DFT results

Formula  Case  Functional  Remark  ¹⁷O quadrupole coupling C_Q (eQV_zz/h) [MHz]
non-crystalline InGaZnO₄ formed by cooling at 3 kelvin per picosecond  O atom (bonded to 1 In, 1 Ga and 2 Zn at 1.86 to 2.17 Å) (the higher in coupling of 2 such), melt-quench model no. 1, without defects  LAK on r2SCAN geometries  such values missed their lab check; a learned potential made the glass  2.65